compound  symmetry  system  theory  remark  result
MoMn2Ga  No. 123  -  r2SCAN meta-GGA  doubtful  DOS within ~0.2 eV of E_F 0.568 states/eV per atom; average v_F 3.325 10⁵ m/s; electron spin polarization in an energy window around E_F 43.04 %; maximum atom-resolved spin moment 3.435 μB
SrCu3  R-3m  Ag substituting for Cu (site 1 of 2), 16.7% Ag  r2SCAN meta-GGA  -  a-axis lattice constant 4.294 angstrom; c-axis lattice parameter 15.66 angstrom; ⟨d⟩ from the doped site to its 6 NNs 2.516 angstrom; ΔV/V (per-atom volumes) 5.178 %
K2Ca2PAs  No. 99  neutral H interstitial, 24-atom cell, from the pure elements  SOGGA  doubtful: it includes the strain energy of another functional's geometry  energy of formation 1.12 eV
ZrSn3Se8  P2/m  -  DFT-LDA  doubtful  DOS within ~0.4 eV of E_F 0.287 states/eV per atom
In6AsSb5  No. 99  Sn-for-In substitution (next to 2 In and 8 Sb), 1 in 12  r2SCAN meta-GGA  doubtful  DOS within ~0.4 eV of E_F 0.437 states/eV per atom
Y2Ni8SiGe  No. 71  -  PET-OMat-S (machine-learned potential)  -  shear sound speed (polycrystalline) 2.978 km/s; Debye temperature Θ_D from the average sound velocity 413.0 K
BaScCuSe3 (010) surface  No. 11  6.0 Å film  HSE06 hybrid DFT  -  calculated band gap 1.84 eV
Y6Ge2Se3S  No. 2  neutral Se vacancy (site 2 of 2), 36-atom cell, from the pure elements  vdW-DF-C09  doubtful: it includes the strain energy of another functional's geometry  energy of formation 4.76 eV
CaMg2ZnN  No. 123  -  DFT-LDA  -  E_form -0.48 eV/atom
MgPdGa  No. 107  -  r2SCAN meta-GGA  -  E_form -0.57 eV/atom
V9Cu  No. 65  -  MACE-MPA-0 (machine-learned potential)  without LO-TO splitting  highest optical phonon frequency at Γ 261 cm-1
Ca6SeTe5 (010) surface  No. 12  19.8 Å film  HSE06 hybrid DFT  -  IP 4.86 eV